Simulation summary

DFT-r2SCAN gives Pb substituting for Ag in SrAg2GaGe [I4mm] (1 in 10) a substitution energy of 0.08 eV.
DFT-PBEsol predicts that a Cl-on-S substitution in Pt2AgS4 [#141] (substituted fraction x = 1/16) has a substitution energy of 0.18 eV.
MACE-MPA-0 (machine-learned potential) predicts that a K-on-Rb substitution in Rb2MnSe2 [#72] (substituted fraction x = 1/12) (remark: not the ground state) has a substitution energy of -0.01 eV.
DFT-PBEsol gives a Sn-on-W substitution in monoclinic WP2 (substituted fraction x = 1/12) a substitution energy of 4.07 eV.
DFT (LDA) gives Te on a lattice site in diamond cubic Sn (substituted fraction x = 1/32) a substitution energy of 1.08 eV.
MS-B86bl gives a Co-on-Ni substitution in NiAlGe [#216] (substituted fraction x = 1/8) (remark: doubtful: it includes the strain energy of another functional's geometry) a substitution energy of 0.46 eV.
DFT-r2SCAN gives a Sb-on-Pb substitution (site 4 of 5) in Pb5SnSSe5 [#1] (substituted fraction x = 1/15) (remark: doubtful) a substitution energy of 1.50 eV.
DFT-r2SCAN predicts that Lu substituting for Ca in CaTi2O4 [Cmcm] (1 in 6) has a substitution energy of 0.15 eV.
PET-OMat-S (machine-learned potential) predicts that a Cu-on-Pd substitution (site 3 of 3) in PtPd5GeSi2 [#38] (substituted fraction x = 1/20) has a substitution energy of 0.82 eV.
optB86b-vdW predicts that a Si-on-Al substitution (next to 6 Al, 2 Mo, 2 Rh and 2 W) in WMoRhAl5 [#123] (substituted fraction x = 1/20) (remark: doubtful: it includes the strain energy of another functional's geometry) has a substitution energy of 0.06 eV.
DFT (LDA) predicts that an O-on-N substitution in Sr3IrN3 [#176] (substituted fraction x = 1/12) (remark: doubtful: it includes the strain energy of another functional's geometry) has a substitution energy of -2.87 eV.
rMS-RPBEl gives a Rh-on-In substitution in L12 Pt3In [#221] (substituted fraction x = 1/8) (remark: doubtful: it includes the strain energy of another functional's geometry) a substitution energy of 2.09 eV.
DFT-HSE06 gives an Al-on-Be substitution in ordered Na0.5Li0.5BeP [#164] (substituted fraction x = 1/8) (remark: doubtful: it includes the strain energy of another functional's geometry) a substitution energy of 1.11 eV.
DFT-HSE06 gives S substituting for Te (next to 1 Hg and 3 Mg) in MgHg3SeTe3 [R3m] (1 in 12) (remark: doubtful: it includes the strain energy of another functional's geometry) a substitution energy of -0.52 eV.
DFT-HSE06 gives a Ge-on-Si substitution (site 2 of 2) in CaZrIr4Si4 [#123] (substituted fraction x = 1/16) (remark: doubtful: it includes the strain energy of another functional's geometry) a substitution energy of 0.68 eV.
MACE-MPA-0 (machine-learned potential) predicts that a C-on-N substitution (site 2 of 4) in ordered Sc0.625Al0.375N [#10] (substituted fraction x = 1/16) has a substitution energy of 3.42 eV.